{"formula": "NH2/OH/NH-terminated amorphous Si2N2O (1.7, 3.4 and 3.4 groups/nm², respectively)", "case": "reaction N-H* + PH2(tBu) → N-PH2* + isobutane (PH2(tBu) = (tert-butyl)phosphine), 1.18 nm² cell", "xc": "r2SCAN+rVV10", "remark": "one patch of a glass that a learned potential made; the slab has a lower form", "H-C distance at the transition state (a bond that the reaction forms) [Å]": 1.72, "P-N distance at the transition state (a bond that the reaction forms) [Å]": 1.86, "N-H distance at the transition state (a bond that the reaction breaks) [Å]": 1.09, "P-C distance at the transition state (a bond that the reaction breaks) [Å]": 2.48, "lower bound on the transition state's imaginary frequency [cm-1]": 600}
{"formula": "4H-silicon carbide", "case": "Mn incorporated on the Si sublattice (Mn_Si), 4H polytype, charge -1, spin 2, on the quasi-cubic site of Si, about Cs symmetry, nucleus: Mn with 4 C at 2.01 to 2.04 Å, part of the defect and with the most spin", "xc": "r2SCAN on HSE06 geometries", "net spin on the atom (in its Voronoi cell) [electrons]": 3.639}
{"formula": "dissociative electron attachment to gas-phase HfF(OH)3 producing HfF(OH)2⁻ and OH", "xc": "r2SCAN-D4//ωB97X-D3(BJ)", "remark": "not checked against measurements", "thermochemical threshold energy at 0 K [eV]": 5.01}
{"formula": "the gas-phase reaction [GaMe2(NEt2)]2 → 2 GaMe2(NEt2)", "xc": "a collision-limit estimate on r2SCAN-D4//PBE0-D3(BJ)", "remark": "not checked against measurements", "log10 of an upper bound on the high-pressure rate constant in s⁻¹ (200 °C)": 1.7, "log10 of an upper bound on the high-pressure rate constant in s⁻¹ (300 °C)": 4.9, "log10 of an upper bound on the high-pressure rate constant in s⁻¹ (400 °C)": 7.1}
{"formula": "diamond cubic Si", "sg": "Fd-3m", "case": "Al on Si's site next to Zn on Si's site, charge 0, spin 1/2, about Cs symmetry, nucleus: Si with 3 Si at 2.32 to 2.37 Å and 1 Zn at 2.39 Å, with the most spin, mean of 2 alike", "xc": "DFT-HSE06", "remark": "the cell is far too small for this state; the isotropic part lacks core polarization", "principal ²⁹Si hyperfine value (smallest in size) [MHz]": -17.6, "principal ²⁹Si hyperfine value (middle in size) [MHz]": -18.4, "principal ²⁹Si hyperfine value (largest in size) [MHz]": -71.5}
{"formula": "densified amorphous SiO2", "case": "one CO molecule, at one cell's lowest site, centred 2.85 Å from the nearest atom of the undisturbed glass, closest contact C to O 2.77 Å", "xc": "r2SCAN+rVV10", "remark": "not checked against measurements; the glass is a bond-switching model", "solution energy (from the free gas, negative if bound) [eV]": -0.21, "zero-point correction to the solution energy [eV]": 0.04}
{"formula": "aluminum", "sg": "Fm-3m, no. 225", "case": "S interstitial (S_i)", "xc": "RPBE + defect scattering theory", "residual resistivity in the dilute limit [μΩ cm per at.%]": 4.39}
{"formula": "O/Ru(10-10) with 1.1 O atoms nm⁻² adsorbed on the originally clean surface", "case": "0.92 nm² cell", "xc": "RPBE//r2SCAN+rVV10", "remark": "its electronic state is in doubt; r2SCAN+rVV10 missed its lab check on level shifts; r2SCAN+rVV10's magnetism here may be an artefact", "work function [eV]": 4.71, "change in work function from the unmodified surface [eV]": 0.14}